Simulation summary

* InAl₂AsSb₂ [No. 44]: r²SCAN calculated energy gap 1.2 eV
* Sr2Pd3 [Cmce]: HSE calculated energy gap 0.0 eV
* In₃AlP₃As [No. 8], V_As (q = 0) center (site 2 of 2), 32 atoms/cell: HSE (remark: doubtful) total spin moment m_s of the cell 0.500 Bohr magnetons, highest spin moment of any atom 0.052 Bohr magnetons
* PbSnSSe [No. 8], (010) slab, film 12.6 angstroms in thickness: DFT-LDA (remark: doubtful: it includes the strain energy of another functional's geometry) specific surface energy 0.4 J/m²
* Sr₃Sn₂O₇ [No. 63], Te_Sn center, 1 out of 4: r2SCAN+D3(BJ) ΔE_sub 3.6 eV
* Y₂Ni₂O₇ [No. 227], V_O (q = 0) center (next to 4 Y), 44 atoms/cell: optPBE-vdW (remark: doubtful: the moment doesn't fit the electron count, so bands are partly filled on this k-mesh) total spin moment m_s of the cell 1.391 Bohr magnetons, highest spin moment of any atom 0.101 Bohr magnetons
* BaMg₂PtAu [No. 107], (100) slab, film 8.7 angstroms in thickness: r2SCAN+D3(BJ) specific surface energy 1.1 J/m²
* PtAg3 [Pm-3m], Mo substituting for Pt, 25% Mo: DFT-LDA DOS near E_F (about ±0.4 eV) 0.593 states/eV per atom, DOS spin polarization near E_F 3.00 %, total spin moment m_s of the cell 1.895 Bohr magnetons, highest spin moment of any atom 1.369 Bohr magnetons
* wurtzite InP [No. 186], Ru_In center, 1 out of 24: r2SCAN+SOC (remark: doubtful: it includes the strain energy of another functional's geometry) ΔE_sub 1.9 eV
* Mn₅FeCo₄ [No. 123]: GGA-PBEsol cell volume per atom 11 A^3/atom
* LaSeO₃F [No. 11], (010) slab, film 14.7 angstroms in thickness: HSE (remark: doubtful: the cells may differ in a second way, such as a distortion that only some of them made, so their differences needn't come from the stated change) ionization potential (IP) 7.4 eV
* RhCu₄Zn₅ [No. 123], (110) slab, film 8.3 angstroms in thickness: BEEF-vdW (remark: doubtful: it includes the strain energy of another functional's geometry) specific surface energy 1.1 J/m²